First-principles data

Compound & Space group & Case & Functional & Result \\
\hline
dibismuth tetroxide & C2/c & biaxial ε_∥ = -3%, (100) plane & DFT-HSE06 & longest distance from Bi to its first shell of neighbours 2.289 Å; strain normal to the (100) plane 1.116 % \\
Au6Sn2Bi3Sb & Amm2 & - & DFT-r2SCAN & longest distance from Bi to its first shell of neighbours 3.156 Å \\
Bi2Sb2STe5 & P2/m & biaxial ε_∥ = +0.5%, (001) plane & HSE06+D3 & longest distance from Bi to its first shell of neighbours 3.175 Å; strain normal to the (001) plane -0.639 % \\
AgSnBi2Te4 & P2/m & at a pressure of 8 GPa & DFT-r2SCAN & longest distance from Bi to its first shell of neighbours 3.115 Å; change in volume -11.75 % \\
demicheleite-(Br) (bismuth thiobromide) & - & biaxial ε_∥ = +2.4%, (010) plane & r²SCAN+D3(BJ) & longest distance from Bi to its first shell of neighbours 3.025 Å; strain normal to the (010) plane -0.974 % \\